Computed values

LaLuNb2O8 (space group Cm, #8), (001)-plane biaxial strain: -2% / DFT-PBEsol / cell volume per atom 12.9 Å3/atom
Ti5Al (space group Cmmm) / PET-OMat-S (machine-learned potential) / cell volume per atom 17.0 Å3/atom
Mg3ZnO4 (space group P4/mmm, #123), -4.5% [100] uniaxial strain / TM / strain-induced change in total energy 19.27 meV atom⁻¹ / stress along the uniaxial loading direction (positive for tension) -14.74 GPa
SnPbSe4O12 (space group P-1, #2) / WC / energy relative to the composition-weighted average of SnSe2O6 and PbSe2O6 in their P21/c forms -2.055 meV atom⁻¹
BaMg2S3 (space group Immm) / vdW-DF-cx (remark: doubtful: it includes the strain energy of another functional's geometry) / formation energy -1.81 eV/atom
Ti2CS (space group R3m, #160) / DFT-PBEsol / formation energy -1.36 eV/atom
ZnTe (space group R3m) / HISS+SOC / calculated lowest direct bandgap 2.319 eV [lab value: ZnTe (F-43m): band gap 2.26 eV (bulk)]
wolframite-type MgMoO4 (space group P2/c) / SCAN (remark: doubtful) / harmonic mean of the directional hole effective masses 2.862 m_0
LaNiCu2 (space group R-3m, #166) / optB86b-vdW / electronic DOS in a window of about ±0.2 eV centered on the Fermi energy 0.867 states/eV per atom / average Fermi velocity 2.911 10⁵ m/s
Ta2WO8 (space group Cm, #8) / DFT-PBEsol / frequency of the lowest Γ-point optical mode (negative values denote imaginary frequencies) -159.7 cm-1
Ge3SeTe2 (space group C2/c, #15) / DFT-r2SCAN / mean Ge-site bond distance (CN = 6) 2.932 Å
VRhGa (space group I4mm) / DFT-r2SCAN / D_calc 9.130 g/cm3 / average nearest-neighbour interatomic distance 2.605 Å / a-axis lattice constant 2.836 Å / lattice constant c 10.11 Å / mean Rh-site bond distance (CN = 14) 2.784 Å
InAlPAs (space group P3m1, #156), strained +1.5% in shear between [1-100] and [0001] / r2SCAN+D4 / orientationally averaged electronic relative permittivity εr,∞ 8.890 / direction-averaged n(0) 2.982
NiPt (space group R-3m), +2.25% biaxial strain in the (10-10) plane / EAM (force field) / frequency of the lowest Γ-point optical mode (negative values denote imaginary frequencies) 96.58 cm-1
Ga4AlPSb4 (space group R3m) / BLYP (remark: doubtful: it includes the strain energy of another functional's geometry) / formation energy -0.23 eV/atom
AlV3O6 (space group R3, #146) / MACE-MPA-0 (machine-learned potential) (remark: not the ground state) / K0 193 GPa
TiNiGe (space group Pnma, #62) / DFT-r2SCAN / polycrystalline shear modulus in the Voigt-Reuss-Hill approximation 91.49 GPa / VRH Young's modulus 232.9 GPa / Hill-averaged Poisson ratio 0.273 / longitudinal acoustic velocity (polycrystalline average) 6.368 km s⁻¹ / transverse acoustic velocity vT in polycrystalline form 3.558 km s⁻¹ / ΘD (elastic) 492.6 K
Ag2Sn3 (space group P-3m1, #164) / DFT-PBEsol / cell volume per atom 23.8 Å3/atom
CaLaIn4 (space group Imm2), -3% uniaxial strain along [100], other dimensions held / DFT-r2SCAN / average nearest-neighbour interatomic distance 3.040 Å / shortest bond length from Ca to its first coordination sphere 3.378 Å / first-shell Ca bond distance (max.) 3.454 Å
Ga5AlAs6 (space group C222, #21) / DFT-HSE06 / calculated band gap 1.52 eV
As2S2Te (space group R3m, #160) / DFT (LDA) / calculated lowest direct bandgap 0.836 eV
CuAu-type CuInS2, (001)-plane biaxial strain: -0.5% / DFT-PBEsol / frequency of the lowest Γ-point optical mode (negative values denote imaginary frequencies) 65.29 cm-1
Cd3AsBr3 (space group Pm, #6) / AM05 / harmonic mean of the directional hole effective masses 0.231 m_0
YPd6Zn (space group P4/mmm, #123) / MACE-MPA-0 (machine-learned potential) / cell volume per atom 16.7 Å3/atom